First-principles data

When a free-standing [0001] NW (diameter 0.97 nm) of Pd2Al3 (space group P-3m1) (24 atoms per repeat, as Al14Pd10) is calculated with RPBE on rescaled r2SCAN geometries (remark: not checked against measurements), the per-atom excess energy E_exc vs. bulk (0 K, extra atoms vs. Pd metal) is 0.493 eV atom⁻¹ and the 0 K surface excess energy per nominal area with a metallic Pd reservoir for off-stoichiometric atoms is 1.17 J m⁻².
We ran r2SCAN-D4/SMD//B3LYP-D4 with 12 explicit outer waters on the formation of the neutral complex [Ba(C6H4O2)(H2O)6] from [Ba(H2O)9]²⁺ and C6H4O2²⁻ with release of 3 H2O in aqueous solution (ligand, in any protonation state: catecholate) (remark: the same calculation in ωB97M-V/SMD missed its lab check; the method's mean absolute error on like measurements is 2.9 log units) and found that its log K for binding at 25 °C is 4.2.
When a CuInP2S6-type monolayer of CuSbP2Se6 (uniform polarization reversal at fixed lattice) is calculated with DFT (PBEsol) (remark: not checked against measurements), the switching energy barrier is 26.14 meV per 10-atom cell.
We ran DFT (r2SCAN) on cleavage fracture on (111) planes in ZnTe (space group F-43m) (cut between atomic planes 2.65 Å apart, with Zn outermost on one side and Te on the other) and found that its tensile stress across the cleavage plane when rigidly opened by 1.05 Å is 9.17 GPa, its tensile stress across the cleavage plane when rigidly opened by 1.4 Å is 7.30 GPa, its tensile stress across the cleavage plane when rigidly opened by 1.9 Å is 4.57 GPa, its tensile stress across the cleavage plane when rigidly opened by 2.6 Å is 2.02 GPa and its tensile stress across the cleavage plane when rigidly opened by 3.6 Å is 0.59 GPa.
We ran rev-vdW-DF2 on Mo(NH3)P(PF3)4* → Mo(NH3)(PF3)4* + P* on the Mo/N-terminated β-Mo2N(001) surface (remark: this method puts whole depositions too far uphill) and found that its reaction energy with each species adsorbed separately is -0.12 eV.
When the reaction O-Ti(OiPr)3* + H2O → O-Ti(OH)(OiPr)2* + iPrOH (co-reactant's ligand exchange; following O-H* + Ti(OiPr)4 → O-Ti(OiPr)3* + iPrOH; the grafted Ti is bonded to two O of the surface) on hydroxylated monoclinic ZrO2(-111) surface bearing 4.5 bridging OH per nm² (1.33 nm² cell) is calculated with RPBE//r2SCAN+rVV10 (remark: not checked against measurements), the ΔE_ads of the pre-reaction complex (negative when bound) is -0.20 eV, the reaction energy from separated reactants to separated products is -0.03 eV, the reaction energy from separated reactants to separated products at the most favorable site found is -0.50 eV, the energy of the adsorbed products relative to the separated reactants, prior to desorption is 0.86 eV and the desorption energy E_des of the gaseous product is -0.89 eV.
We ran DFT (r2SCAN) on an In atom (bonded to 5 O and 1 H; to 6 O without the defect; 2.00 Å from the defect) at an O vacancy holding one H (charge +1; as H on metal; the missing O was bonded to 3 In and 1 Zn; nearest metals Zn at 1.9 Å, In at 2.1 Å, In at 2.2 Å, In at 2.8 Å and Zn at 3.0 Å) in amorphous In-Ga-Zn oxide (In:Ga:Zn = 5:1:3) (remark: not checked against measurements; a learned potential made the glass; without the cell's charged background, about 0.2 eV higher per unit of positive charge; with the core hole its sign may differ) and found that its initial-state In 1s core-level binding energy shift relative to the In average in the defect-free film is 0.35 eV and its In 1s binding energy shift in the initial-state approximation, relative to the same atom without the defect is 0.36 eV.
When an O atom (bonded to 3 In and 1 Zn; 2.93 Å from the defect) at an O vacancy holding two H (charge +2; as one H on metal and a hydroxyl; the missing O was bonded to 2 In and 2 Zn; nearest metals Zn at 1.9 Å, In at 2.1 Å, Zn at 2.6 Å, In at 3.0 Å and In at 3.6 Å) in amorphous InZnO_x (In/Zn = 1/1) is calculated with DFT (r2SCAN) (remark: such values missed their lab check; a learned potential made the glass), the ¹⁷O quadrupole coupling C_Q (eQV_zz/h) is -2.22 MHz and the EFG tensor asymmetry is 0.86.
We ran DFT (r2SCAN) on ordered Mn-for-Ga substitution (1 per 8 Ga sites) in GaAs (space group F-43m) (neutral Ga7MnAs8 cell of symmetry F-43m, in tension along [111], other stresses relaxed) and found that its ε_trans (⊥ load, ⊥ [1-10]) at ε_axial = +1% is -0.2 %, its ε_trans (⊥ load, ⊥ [1-10]) at ε_axial = +2.5% is -0.6 %, its ε_trans (⊥ load, ⊥ [1-10]) at ε_axial = +5% is -1.1 %, its ε_trans (⊥ load, ⊥ [1-10]) at ε_axial = +7.5% is -1.5 %, its ε_trans (⊥ load, ⊥ [1-10]) at ε_axial = +10% is -1.8 % and its ε_trans (⊥ load, ⊥ [1-10]) at ε_axial = +12.5% is -2.1 %.
When an O atom (bonded to 1 In and 2 Ga; 3.42 Å from the defect) at an O vacancy (charge 0; the missing O was bonded to 1 In, 2 Ga and 1 Zn; nearest metals Ga at 1.5 Å, Zn at 1.7 Å, Ga at 2.3 Å, In at 2.3 Å and Ga at 3.5 Å) in non-crystalline In–Ga–Zn oxide with [In]:[Ga]:[Zn] = 1:4:1 is calculated with LAK on r2SCAN geometries (remark: such values missed their lab check; a learned potential made the glass), the ¹⁷O quadrupole coupling C_Q (eQV_zz/h) is 4.80 MHz.
When the lithium interstitial in Ta (space group Im-3m) is calculated with DFT (r2SCAN) (remark: not checked against measurements), the solution energy of Li relative to bulk Li is 3.98 eV.
We ran HSE06 on r2SCAN geometries on an O atom (bonded to 4 In; 3.38 Å from the defect) at an O vacancy holding one H (charge +1; as H on metal; the missing O was bonded to 3 In and 1 Ga; nearest metals Ga at 1.8 Å, In at 2.2 Å, In at 2.3 Å, In at 2.8 Å and Ga at 3.4 Å) in amorphous InGaO_x (In/Ga = 3/1) (remark: such values missed their lab check; a learned potential made the glass) and found that its ¹⁷O quadrupole coupling C_Q (eQV_zz/h) is -2.50 MHz.
When an ordered monolayer of the carboxylic acid C12H24O2 (R-COOH → RCOO* + ½ H2, R = undecyl) on bare RuAl(110) (3.99 molecules per nm², 1 per cell) is calculated with BEEF-vdW on rev-vdW-DF2 geometries (remark: this kind of calculation missed its lab check; r2SCAN+rVV10's magnetism here may be an artefact; such changes were mostly too negative), the coating-induced work function change is -0.86 eV.
When a P adatom on bare GaN(10-10) is calculated with HSE06+D3(BJ)//r2SCAN+rVV10 (remark: not checked against measurements), the ΔE_ads from the free atom (negative = exothermic) is -2.993 eV.
We ran PBEsol on HSE06 geometries on Mo on Sn's site in rutile SnO2 (space group P42/mnm) (charge +1, spin 1/2, about D2h symmetry, nucleus: O with 1 Mo at 1.95 Å and 2 Sn at 2.15 Å, 1.95 Å from the atom with the most spin, mean of 2 alike) and found that its isotropic ¹⁷O HFCC is -0.74 MHz, its A_dip(¹⁷O) (A∥ = A_iso + 2A_dip) is 1.44 MHz, its e²qQ/h for ¹⁷O is 3.45 MHz and its spin-up minus spin-down electron count in the atom's Voronoi cell is -0.006 electrons.
When an O vacancy with added H near the interface of amorphous ZrO2 on amorphous SiO2 (1.2 Å into the amorphous ZrO2 from interface 1) is calculated with hybrid DFT (HSE06) (remark: one site in one model; the defect moves or rebonds away from this site; a lower structure may be missing; the passivant doesn't stay bonded at the defect; includes a wider rearrangement of the stack; an unsure charge correction; its depth differs with its charge; not checked against measurements), the ΔE_pass relative to H2 molecules, EF at mid-gap of a-ZrO2 (negative = exothermic) is -1.12 eV.
We ran hybrid DFT (HSE06) on germanium incorporated on the silicon sublattice adjacent to sulfur incorporated on the carbon sublattice in 4H-SiC (on the hexagonal site of C and the hexagonal site of Si, net spin 0 μB at charge +2 and 1 μB at charge +1) (remark: the pair isn't bound at some charges; from an extrapolated curve; such values missed their lab check) and found that its Franck–Condon shift dFC in charge state +1, from the geometry of charge state +2 is 0.26 eV and its SHR in charge state +1, from the geometry of charge state +2 is 5.2.
When the gas-phase protolysis SiH2I2 + (CH3)3CNH2 → SiHI2NHC(CH3)3 + H2 is calculated with PW6B95-D3(BJ)//ωB97X-D3(BJ) (remark: the same calculation in ωB97M-V missed its lab check on activation energies), the enthalpy of the singlet transition state relative to the separated reactants at 298 K is 126.4 kJ/mol.
When the hydrogen interstitial in quartz-type GeO2 (net spin 1 μB at charge 0 and 0 μB at charge -1) is calculated with HSE06 + one-dimensional multiphonon theory (remark: one charge is never the lowest (negative U); one vibration describes it poorly; such values missed their lab check badly, and real capture can be far faster), the σn (direct multiphonon, 300 K, q = 0) is 3.5e-15 cm², the σn (direct multiphonon, 150 K, q = 0) is 2.3e-16 cm², the σn (direct multiphonon, 450 K, q = 0) is 1e-14 cm², the direct multiphonon electron capture coefficient at room temperature for the defect in charge state 0 is 6.3e-08 cm³/s and the Ea of the electron capture cross section around 300 K, defect initially in charge state 0 is 0.08 eV.
We ran DFT (r2SCAN) on Sn at the Σ = 9 (114)[1-10] symmetric tilt grain boundary in fcc Rh (0.82 solute atoms per nm²) (remark: this method missed its lab check) and found that its most negative segregation energy among the sites, from the most stable site in bulk Rh (negative = attractive) is -0.64 eV.
We ran hybrid DFT (HSE06) on yttrium incorporated on the aluminum sublattice adjacent to a nitrogen vacancy defect in wurtzite AlN (space group P63mc) (charge +2, spin 1/2, about Cs symmetry, nucleus: Y with 4 N at 2.14 to 2.83 Å, part of the defect, 3.16 Å from the atom with the most spin) (remark: the isotropic part lacks core polarization) and found that its yttrium-89 principal hyperfine coupling closest to zero is -81.8 MHz, its yttrium-89 principal hyperfine coupling of intermediate magnitude is -82.5 MHz and its ⁸⁹Y principal hyperfine coupling constant (largest in magnitude) is -119 MHz.
We ran HSE06 on r2SCAN geometries on an O atom (bonded to 1 Ga and 2 Zn at 1.81 to 2.10 Å) in amorphous GaZnO_x (Ga/Zn = 1/2) (defect-free, quenched sample 4) (remark: such values missed their lab check; a learned potential made the glass) and found that its ¹⁷O quadrupole coupling C_Q (eQV_zz/h) is -2.79 MHz.
When C on Si's site next to S on O's site in α-quartz SiO2 (space group P3221) (charge -1, spin 1/2, about C1 symmetry, nucleus: Si with 4 O at 1.61 to 1.63 Å, 2.62 Å from the atom with the most spin) is calculated with hybrid DFT (HSE06) (remark: a lower, rearranged state exists), the spin-up minus spin-down electron count in the atom's Voronoi cell is 0.005 electrons, the local s-channel spin population (PAW-sphere projection) is 0.001 electrons, the integrated p spin density inside the atomic PAW sphere is 0.002 electrons and the d-projected spin magnetization within the atom's PAW sphere is 0.002 electrons.
We ran r2SCAN-D4//ωB97X-D3(BJ) on the gas-phase dissociation Si(OMe)3(acac) → Si(OMe)2(acac) + OCH3 (acac: acetylacetonato) (remark: not checked against measurements) and found that its bond cleavage energy at 0 K is 2.77 eV.
We ran optB88-vdW//rev-vdW-DF2 on Co(Me-amd)2 adsorbed on Co/Si-terminated CoSi(100) precovered with 14.1 Si per nm² (1.56 nm² cell, Me-amd: N,N'-dimethylacetamidinate) (remark: the same calculation in rev-vdW-DF2 missed its lab check on clean surfaces; the surface itself rearranges) and found that its surface binding energy of the adsorbate, Eb (negative if bound) is -4.19 eV.
We ran PBE0-D3(BJ)//ωB97X-D3(BJ) on Zr(CH3)3Cl + Al(CH3)3 → Zr(CH3)4 + Al(CH3)2Cl (gas-phase ligand exchange) (remark: not checked against measurements) and found that its ΔH of reaction at 298 K is 42.5 kJ/mol.
We ran rev-vdW-DF2//r2SCAN+rVV10 on MeOH adsorbed on bare amorphous HfO2 (coverage 0.84 per nm², reacted: split into CH3O (on Hf) and H (on O), 1 O-H bond opened) (remark: not checked against measurements; one small patch, and a learned potential made the glass; other products may be lower) and found that its reactive adsorption energy relative to the gas-phase molecule (negative = exothermic) is -2.09 eV.
When cleavage through a sheet of In on Cu sites in the (111) plane of Cu (space group Fm-3m) (6.03 In per nm² or 1 per 3 primitive cells of the plane, neutral cell, cut between atomic planes 2.06 Å apart) is calculated with PBEsol on rescaled r2SCAN geometries (remark: the same calculation in r2SCAN missed its lab check), the change in relaxed work of separation per In atom (bulk-to-surface segregation energy, negative if embrittling) is -1.22 eV and the relaxed (W_sep − W_sep,pure)/W_sep,pure is -36.2 %.
We ran hybrid DFT (HSE06) on fluorine incorporated on the oxygen sublattice adjacent to a magnesium vacancy defect in rock-salt MgO (charge 0, spin 1/2, about C4v symmetry, nucleus: F with 5 Mg at 2.07 to 2.18 Å, part of the defect, 4.31 Å from the atom with the most spin) (remark: HSE06, which gave the structure, may spread the hole too far; in a test radical the isotropic part was over 25% off the all-electron value) and found that its isotropic part of the fluorine-19 hyperfine coupling is 0.59 MHz and its ¹⁹F axial hyperfine parameter (A∥ − a_iso)/2 is 0.85 MHz.
We ran harmonic transition-state theory on rev-vdW-DF2 on the reaction HI* → H* + I* on Al-terminated θ-CuAl2(001) precovered with 6.8 I per nm² (1.46 nm² cell) (remark: this method missed its lab check on clean surfaces' barriers; the surface itself rearranges; the barrier may be too low, as DFT didn't follow the whole path) and found that its log10 k_fwd (s⁻¹) at 200 °C is 5.3, its log10 k_fwd (s⁻¹) at 300 °C is 6.5, its log10 k_fwd (s⁻¹) at 400 °C is 7.4, its lg(k_rev/s⁻¹) at 300 °C, site-normalised, unit coverages is 6.0 and its log10 of the reactive sticking coefficient at 300 °C, neglecting site blocking by the layer is -6.0.
When Ir migration by the interstitial mechanism in HfN (space group Fm-3m) is calculated with optB86b-vdW on r2SCAN geometries (remark: not checked against measurements), the migration barrier in all three dimensions is 1.41 eV, the solution energy at the highest saddle point, relative to bulk Ir is 10.47 eV, the energy of the true interstitial relative to the lowest-energy configuration, in which it occupies a host site is 1.07 eV and the migration barrier for purely interstitial diffusion, without occupying a host lattice site is 0.34 eV.
We ran r2SCAN+rVV10 on the ligand transfer F* + Ga(CH3)3 → CH3* + GaF(CH3)2, which hands CH3 to a top Zr atom (originally bonded to 6 F) on β-ZrF4(-111) (1.80 nm² cell) (remark: this method missed its lab check on barriers; a higher saddle may lie on the way; a lower path may exist) and found that its activation energy from the adsorbed state is 0.40 eV, its transition state energy with respect to the separated reactants is -0.22 eV and its activation energy of the reverse reaction, measured from the adsorbed products is 0.42 eV.